Calculated properties

## Σ27(115) grain boundary in Cu, second form, with O for its roomy atom
r2SCAN results
segregation energy per defect: -1.12 eV
boundary energy: -0.265 J/m²
excess volume: 0.637 Å
specific resistance: 0.9483 fΩ m²

## As impurity occupying Si site 4 in layer 1 of an amorphous Ti0.50Si0.50 contact to Si (3 Ti and 3 Si neighbors, wide sample 1)
r2SCAN (VASP, relaxed) results
segregation energy from the bulk: -0.527 eV
shift of the electron barrier: -0.0352 eV
volume added by the dopant: 4.12 Å³

## oxidative addition of the H3Sn–OH bond to Ga(GeH3)
CCSD(T) (Psi4, jul-cc-pV(D+d)Z) results
binding energy of the complex: 53.83 kJ/mol
insertion barrier: -28.19 kJ/mol
reaction energy: -149.97 kJ/mol

## substitutional P on Si site 9 (4 Ti, 1 Ge and 1 Si neighbors) in the amorphous Ti0.50(Si,Ge)0.50 contact layer on Si0.5Ge0.5 (sample 6)
r2SCAN (VASP, relaxed) results
segregation energy from the bulk: -1.43 eV
shift of the electron barrier: 0.0129 eV
volume added by the dopant: -0.642 Å³

## substitutional In on Si site 4 (1 Hf and 4 Si neighbors) in layer 2 of the a-Hf0.50Si0.50/Si interface (sample 4)
a tunnelling model on HSE06 + spin-orbit coupling results
log10 of the contact resistivity in Ω cm²: -8.53

## a Σ3(112) grain boundary in Mo with C for its roomy atom
PET-MAD (a learned potential) results
segregation energy per defect: -1.34 eV
excess volume: 0.452 Å

## oxidative addition of the H3Si–GeH3 bond to B(OH)
CCSD(T) (PySCF, jul-cc-pV(D+d)Z) results
reaction energy: -163.78 kJ/mol
singlet-triplet gap of the attacker: 287.11 kJ/mol

## Si-doped Cu Σ17(223) grain boundary (interstitial positions 1 and 2 both occupied)
PET-MAD (a learned potential, grain ang: 20, relaxed ang: 15) results
segregation energy per defect: -0.0215 eV
boundary energy: 0.674 J/m²
excess volume: 1.01 Å